Simulation summary

scalar-relativistic PBE0 run on Al–Ir pair (neutral atoms, isolated), lowest state found, referenced to the free atoms (remark: not checked against measurements; lacks spin-orbit coupling, which matters here) finished: interaction potential at an internuclear distance of 1.5 Å = 8.922 eV, interaction potential at an internuclear distance of 1.6 Å = 4.301 eV, interaction potential at an internuclear distance of 1.8 Å = -1.033 eV, interaction potential at an internuclear distance of 2 Å = -3.003 eV